DFT results

## rhombohedral Sn4V6Sc [#166]
r2SCAN results
states at the Fermi level per eV per atom of its element (Sc 3d): 0.29
states at the Fermi level per eV per atom of its element (V 3d): 0.66
states at the Fermi level per eV per atom of its element (Sn 5s): 0.008
states at the Fermi level per eV per atom of its element (Sn 5p): 0.10

## tetragonal PtIr2Ti [#123]
r2SCAN results
states at the Fermi level per eV per atom of its element (Ti 3d): 0.17
states at the Fermi level per eV per atom of its element (Ir 5d): 0.44
states at the Fermi level per eV per atom of its element (Pt 5d): 0.21

## hexagonal PbYbLi [#187]
r2SCAN results
states at the Fermi level per eV per atom of its element (Yb 5d): 0.14
states at the Fermi level per eV per atom of its element (Yb 4f): 3.38
states at the Fermi level per eV per atom of its element (Pb 6s): 0.005
states at the Fermi level per eV per atom of its element (Pb 6p): 0.16

## hexagonal Sn2Ga2CaSr [#194]
r2SCAN results
states at the Fermi level per eV per atom of its element (Sr 4d): 0.21
states at the Fermi level per eV per atom of its element (Ca 3d): 0.27
states at the Fermi level per eV per atom of its element (Ga 4s): 0.062
states at the Fermi level per eV per atom of its element (Ga 4p): 0.19
states at the Fermi level per eV per atom of its element (Sn 5s): 0.011
states at the Fermi level per eV per atom of its element (Sn 5p): 0.17

## tetragonal Ga2Co2CaB [#123]
r2SCAN results
states at the Fermi level per eV per atom of its element (Ca 3d): 0.15
states at the Fermi level per eV per atom of its element (Co 3d): 0.53
states at the Fermi level per eV per atom of its element (Ga 4s): 0.018
states at the Fermi level per eV per atom of its element (Ga 4p): 0.19
states at the Fermi level per eV per atom of its element (B 2p): 0.12

## tetragonal YLaS2 [#123]
r2SCAN results
states at the Fermi level per eV per atom of its element (La 5d): 0.71
states at the Fermi level per eV per atom of its element (La 4f): 0.21
states at the Fermi level per eV per atom of its element (Y 4d): 0.94
states at the Fermi level per eV per atom of its element (S 3p): 0.071

## hexagonal In3PtCa3Si2 [#189]
r2SCAN results
states at the Fermi level per eV per atom of its element (Ca 3d): 0.19
states at the Fermi level per eV per atom of its element (Pt 5d): 0.079
states at the Fermi level per eV per atom of its element (In 5s): 0.047
states at the Fermi level per eV per atom of its element (In 5p): 0.27
states at the Fermi level per eV per atom of its element (Si 3p): 0.29

## tetragonal CoTaY [#129]
r2SCAN results
states at the Fermi level per eV per atom of its element (Y 4d): 0.85
states at the Fermi level per eV per atom of its element (Ta 5d): 0.62
states at the Fermi level per eV per atom of its element (Co 3d): 0.41

## tetragonal Pd3SrTe [#107]
r2SCAN results
states at the Fermi level per eV per atom of its element (Sr 4d): 0.48
states at the Fermi level per eV per atom of its element (Pd 4d): 0.58
states at the Fermi level per eV per atom of its element (Te 5s): 0.088
states at the Fermi level per eV per atom of its element (Te 5p): 0.87

## orthorhombic NiPrGe [#62]
r2SCAN results
states at the Fermi level per eV per atom of its element (Pr 5d): 0.74
states at the Fermi level per eV per atom of its element (Ni 3d): 1.03
states at the Fermi level per eV per atom of its element (Ge 4s): 0.028
states at the Fermi level per eV per atom of its element (Ge 4p): 0.74

## orthorhombic Zn3Mg8Sr3 [#71]
r2SCAN results
states at the Fermi level per eV per atom of its element (Sr 4d): 0.93
states at the Fermi level per eV per atom of its element (Zn 3d): 0.004

## cubic Al2Mg [#227]
r2SCAN results
states at the Fermi level per eV per atom of its element (Al 3p): 0.28